DFT results

compound & symmetry & case & theory & result \\
\hline
PbO & - & two-dimensional crystal, +3% in-plane biaxial strain & DFT (PBEsol) & strain-induced change in total energy 11.64 meV/atom; average in-plane stress σ2D (+ tensile, − compressive) 1.464 N/m \\
Cu2FeSnS4 & Fmm2 & +1.5% biaxial strain in the (001) plane & SevenNet-l3i5 (machine-learned potential) & strain-induced change in total energy 1.812 meV/atom; average in-plane stress (tensile positive) 0.955 GPa \\
Sc₂GeSiO₇ & Cm, #8 & (001) biaxial strain, ε = -0.8% & DFT (PBEsol) & strain-induced change in total energy 0.844 meV/atom; average in-plane stress (tensile positive) -1.463 GPa \\
Cs₂Al₂SO₃ & R3̄m, #166 & under biaxial strain of +1.5% in the (0001) plane, other dimensions fixed & MACE-MPA-0 (machine-learned potential) & strain-induced change in total energy 5.574 meV/atom; average in-plane stress (tensile positive) 2.763 GPa \\
RhIr₃O₈ & Cmmm, #65 & (001) biaxial strain, ε = -1% & MACE-MPA-0 (machine-learned potential) & strain-induced change in total energy 2.574 meV/atom; average in-plane stress (tensile positive) -3.809 GPa \\
Cd₄Hg₄S₇Se & Pm, #6 & (001) biaxial strain, ε = +1% & Stillinger-Weber (force field) & strain-induced change in total energy 1.802 meV/atom; average in-plane stress (tensile positive) 1.123 GPa \\
HfZr3O8 & I-42m & +1.5% biaxial strain in the (110) plane, other dimensions held & PET-OMat-S (machine-learned potential) & strain-induced change in total energy 5.339 meV/atom; average in-plane stress (tensile positive) 4.601 GPa \\
gamma-GaSe & R3m, #160 & (0001) biaxial strain, ε = -1.5% & PBE+D3(BJ) & strain-induced change in total energy 4.185 meV/atom; average in-plane stress (tensile positive) -1.760 GPa \\